DFT results

Task: estimate the r2SCAN result for PtK<sub>2</sub>SeS (C2/c).
Answer: theoretical density 4.968 g cm⁻³, avg. NN distance r<sub>NN</sub> 2.751 Å, a 10.27 Å, unit cell dimension b 7.277 Å, lattice constant c 7.377 Å and angle β between the conventional lattice vectors a and c 111.3 °

Q: What does r2SCAN give for CdBe<sub>3</sub>Te<sub>4</sub> (Cm)?
A: The theoretical density is 5.253 g cm⁻³, the avg. NN distance r<sub>NN</sub> is 2.504 Å, the a is 15.48 Å, the unit cell dimension b is 4.124 Å, the lattice constant c is 7.230 Å and the angle β between the conventional lattice vectors a and c is 117.1 °.